According to PBEsol on HSE06 geometries, the ($\mathrm{B_{C}}$–$\mathrm{O_{i}}$) defect complex in 4H-SiC (4H polytype, charge 0, spin 1/2, on the hexagonal site of C, about Cs symmetry, nucleus: O with 1 B at 1.40 Å and 2 Si at 1.63 to 1.85 Å, part of the defect, 1.4 Å from the atom with the most spin) (remark: this charge is never the stable one) has an isotropic part of the ¹⁷O hyperfine tensor of -44.5 MHz, an axial component of the ¹⁷O hyperfine tensor, (A∥ − A$_{iso}$)/2 of -13.7 MHz, a nuclear quadrupole coupling constant of ¹⁷O of 5.29 MHz and a net unpaired spin inside the atomic Voronoi polyhedron of 0.087 electrons.
According to PBEsol on HSE06 geometries, $\mathrm{Mn_{Hf}}$ in baddeleyite-type HfO$_2$ (charge -2, spin 5/2, about C1 symmetry, nucleus: O with 2 Hf at 1.98 to 2.05 Å and 1 Mn at 2.11 Å, 2.11 Å from the atom with the most spin) has an isotropic part of the ¹⁷O hyperfine tensor of -7.91 MHz, an axial component of the ¹⁷O hyperfine tensor, (A∥ − A$_{iso}$)/2 of -1.05 MHz and a net unpaired spin inside the atomic Voronoi polyhedron of 0.063 electrons.